DFT results

non-crystalline SiC hydrogenated to 42 at.% H (cell formula Si40C44H60), reaction Si-CH3 + H2S → Si-SH + CH4 of one molecule with one Si-CH3 bond, one 1.88 Å bond taken as typical, Si (attacked, 4 C neighbours) and C (leaving, 3 H and 1 Si neighbours at 106°, 108° and 120° to the bond), once reacted; r2SCAN+rVV10 (remark: the glass is a bond-switching model); d(Si–S) between the attacked atom and the S from the molecule 2.18 Å